DFT results

Zr-Au-Ag compound Zr₂AuAg [P4mm, tetragonal], (110) facet, 4.9-Å-thick slab; optB88-vdW (remark: doubtful: it includes the strain energy of another functional's geometry); surface formation energy 1.55 J m-2
YSc₂N₃ (yttrium scandium nitride) [P2₁/m, monoclinic], (100) facet, 11.3-Å-thick slab; HISS (remark: doubtful: it includes the strain energy of another functional's geometry); surface formation energy 3.31 J m-2